| Compound | Space group | Functional | Result |
|---|---|---|---|
| Sr₅Rh₂Sb | #140 | DFT (r2SCAN) | magnetisation 0.027 T; spin polarisation at Fermi level 22 % |
| TiVGaN | #164 | DFT (r2SCAN) | volume 12.2 Å³/atom |
| Pt₃Au₂ | #166 | DFT (r2SCAN) | resistivity times mean free path along worst axis 10.1 ×10⁻¹⁶ Ω m² |
| CeAcBeN₃ | #11 | r²SCAN + SOC | valence spin splitting 0.00 meV; valence spin splitting coefficient α 0.00 eV Å; conduction spin splitting 0.00 meV; conduction spin splitting coefficient α 0.00 eV Å |